{"compound": "w-AlN", "system": "(0001) film at 0% biaxial strain, uniform polarization reversal through the layered hexagonal structure", "method": "r²SCAN", "remark": "not checked against measurements", "polarization switching barrier [meV per formula unit]": 440.3}